Simulation summary

Formula; Symmetry; Functional; Result
FrCmCl4; P-1; r²SCAN+rVV10; "highest phonon frequency 266 cm-1; highest longitudinal phonon frequency at gamma 266 cm-1; mean phonon frequency 126 cm-1; Debye temperature of the mean phonon frequency 242 K; widest phonon gap 0 cm-1; zero point energy 23.5 meV/atom"
Lu6IrO12; R-3; r2SCAN; "highest phonon frequency 715 cm-1; mean phonon frequency 327 cm-1; Debye temperature of the mean phonon frequency 627 K; widest phonon gap 30 cm-1; zero point energy 60.8 meV/atom; isochoric specific heat at 298 K 0.261 J/(g K)"